| crystal | space group | method | remark | result |
|---|---|---|---|---|
| CuAlI4 | I-4 | GGA-PBE | - | density 4.02 g/cm^3; E_hull (compound itself excluded from the hull) -23 meV/atom; cohesive energy per atom 2.56 eV per atom |
| CsCrF4 | P-62m | r²SCAN+U+rVV10 | - | maximum on-site magnetic moment 2.34 Bohr magnetons; net magnetization 0.00 T; energy change from FM to the most stable non-FM ordering -17 meV per magnetic atom |
| Hf8B3Te6 | R-3m | r²SCAN+rVV10 | the magnetic order is undecided | maximum on-site magnetic moment 0.36 Bohr magnetons; net magnetization 0.06 T; magnitude of the spin polarization at the Fermi level 2 %; energy change from FM to the most stable non-FM ordering -0.1 meV per magnetic atom |
| ThMnGe | P4/nmm | r²SCAN | - | total magnetic moment per atom 0.00 μB/atom |